Calculated properties

Compound & Symmetry & System & Functional & Remark & Result \\
\hline
LaYRhCu & - & (110)-cut slab, about 10 Å thick, with Pr for the outermost La & GGA-PBEsol & - & density of electronic states g(E) within roughly 0.2 eV on either side of the Fermi level 1.683 states/eV per atom; spin polarization around the Fermi energy 50.01 %; largest atomic spin magnetic moment 2.087 μ_B \\
CoNi$_{2}$ & #15 & - & HSE & - & density of electronic states g(E) within roughly 0.2 eV on either side of the Fermi level 0.301 states/eV per atom; spin polarization around the Fermi energy -31.64 %; largest atomic spin magnetic moment 2.028 μ_B \\
Sc$_{3}$Ga(3 1 1) surface & #221 & 7.8 Å film & WC & - & density of electronic states g(E) within roughly 0.2 eV on either side of the Fermi level 1.580 states/eV per atom \\
AuSb & Fm-3m & (110) surface, 10.0 Å film & GGA-PBEsol & - & density of electronic states g(E) within roughly 0.2 eV on either side of the Fermi level 0.652 states/eV per atom \\
CuAs2Se & P3m1 & sheet, 2 layers & r2SCAN+D3(BJ) & - & density of electronic states g(E) within roughly 0.2 eV on either side of the Fermi level 0.402 states/eV per atom \\
AuAgSb(1 1 0) surface & #216 & 13.6 Å film & MGGAC & - & density of electronic states g(E) within roughly 0.2 eV on either side of the Fermi level 0.401 states/eV per atom \\
CaHfIr(1 0 0) surface & #129 & 6.7 Å film & HSE & - & density of electronic states g(E) within roughly 0.2 eV on either side of the Fermi level 0.892 states/eV per atom \\
Hf3RhCo2 & Cmmm & - & SG4 & - & density of electronic states g(E) within roughly 0.2 eV on either side of the Fermi level 1.038 states/eV per atom \\
Sc$_{5}$Ag$_{4}$Al & #123 & - & WC & - & density of electronic states g(E) within roughly 0.2 eV on either side of the Fermi level 0.775 states/eV per atom \\
ZrPdIn2 & P4/mmm & - & GGA-PBEsol & - & density of electronic states g(E) within roughly 0.2 eV on either side of the Fermi level 0.415 states/eV per atom; Fermi velocity averaged over the Fermi surface 5.984 10⁵ m/s; G$_{H}$ 47.20 GPa; Young's modulus E in the Hill approximation 125.0 GPa; C11 162.3 GPa; C12 89.77 GPa \\
TiGe(0 0 1) surface & #63 & 5.5 Å film & GAM & - & density of electronic states g(E) within roughly 0.2 eV on either side of the Fermi level 0.616 states/eV per atom \\
CoPdNi5 & R3m & - & vdW-DF-C09 & - & density of electronic states g(E) within roughly 0.2 eV on either side of the Fermi level 1.460 states/eV per atom; spin polarization around the Fermi energy -74.83 %; largest atomic spin magnetic moment 1.627 μ_B \\
PtNi$_{2}$Cu$_{3}$ & #187 & - & r²SCAN & - & density of electronic states g(E) within roughly 0.2 eV on either side of the Fermi level 0.705 states/eV per atom \\
IrB(1 0 0) surface & #129 & 8.5 Å film & HISS & doubtful & density of electronic states g(E) within roughly 0.2 eV on either side of the Fermi level 0.330 states/eV per atom \\
YZn2Ga & - & (10-10) film, about 7 Å thick (on the ordered crystal's own axes) & HSE & doubtful & density of electronic states g(E) within roughly 0.2 eV on either side of the Fermi level 0.343 states/eV per atom \\
CeRh2Ge2 & I4/mmm & - & EV93 & - & density of electronic states g(E) within roughly 0.2 eV on either side of the Fermi level 1.223 states/eV per atom \\